Simulation summary

| Compound | Symmetry | System | Theory | Remark | IP [eV] |
|---|---|---|---|---|---|
| Na2Te | Fm-3m | (111) surface, 8.2 Å film | DFT-r2SCAN | - | 4.33 |
| ordered AlTe0.5Se0.5 | - | free-standing 2D crystal | PBE+D3(BJ) | doubtful | 5.40 |
| AlBNP(11-20) slab | P3m1, trigonal | 9.5 Å film | DFT-PBEsol | - | 5.07 |
| LaSi2TaO8(100) slab | I-4m2, tetragonal | 6.9 Å film | DFT-PBE | - | 7.21 |
| SiH | P-3m1, trigonal | free-standing 2D crystal, 2 layers | DFT (LDA) | - | 5.24 |
| CdIn4As4S(11-20) slab | R3m, rhombohedral | 8.7 Å film | DFT-PBE | - | 5.05 |
| ordered Sc0.5Al0.5N(010) slab | C2/m, monoclinic | 7.6 Å film | DFT-PBEsol | - | 3.86 |
| CaCl2(111) slab | Fm-3m, cubic | 3.8 Å film | DFT-r2SCAN | - | 7.69 |